Calculated properties

Cu3Au-type Pt3Ti, point defect Y_Pt, 1 in every 24 substituted
functional: HSE06
substitutional energy: 1.6 eV

Ru2O5 (space group C2/c), point defect S_O (site 2 of 3), 1 in every 20 substituted
functional: vdW-DF2
remark: doubtful: it includes the strain energy of another functional's geometry
substitutional energy: 1.6 eV

Ag2BaSiSe2Te2 (space group C2), point defect Bi_Se, 1 in every 8 substituted
functional: SCAN+rVV10
remark: doubtful: it includes the strain energy of another functional's geometry
substitutional energy: 2.1 eV

Au2Pt7Sr3 (space group C2/m), point defect Ag_Au, 1 in every 6 substituted
functional: BEEF-vdW
remark: doubtful: it includes the strain energy of another functional's geometry
substitutional energy: 0.2 eV

tristrontium silicate (Sr3SiO5) (space group P4/ncc), point defect Ag_Sr (6-fold site), 1 in every 12 substituted
functional: HSE06
remark: doubtful: it includes the strain energy of another functional's geometry
substitutional energy: 6.5 eV

Al3GaPd4La2 (space group C222), point defect K_La, 1 in every 6 substituted
functional: r2SCAN
substitutional energy: 2.5 eV

Cu2CdSnS4 (space group Pmn21), P substituting for S (site 1 of 3), 1 in 16
functional: r2SCAN+D3(BJ)
substitutional energy: 1.4 eV

ZrHfAs2S2 (space group C2), point defect P_As, 1 in every 10 substituted
functional: MACE-MPA-0 (machine-learned potential)
substitutional energy: -0.3 eV

CaSr2O3 (space group P-3m1), point defect Rb_Sr, 1 in every 8 substituted
functional: HSE06
remark: doubtful: it includes the strain energy of another functional's geometry
substitutional energy: 5.8 eV

Au4Ti (space group C2/m), point defect Pb_Au, 1 in every 24 substituted
functional: optB88-vdW
remark: doubtful: it includes the strain energy of another functional's geometry
substitutional energy: 1.8 eV

Ni2LiSi (space group Fm-3m), point defect Sb_Si, 1 in every 8 substituted
functional: PBEsol
substitutional energy: 1.2 eV

rutile SnO2 (space group P42/mnm), Si substituting for O, 1 in 16
functional: PBEsol
substitutional energy: 5.9 eV